compound  symmetry  system  theory  remark  migration barrier within the (001) plane [eV]  upper limit on the migration energy for diffusion in all three dimensions [eV]  highest saddle-point energy for solute jumps, relative to the most stable solute–vacancy pair [eV]
Ni2Al3  P-3m1  W diffusing by the vacancy mechanism, on Ni's site, paired with a vacancy of Ni  PBEsol on r2SCAN geometries  not checked against measurements; an upper bound; activation energies built on it missed their lab check  2.43  3.15  2.12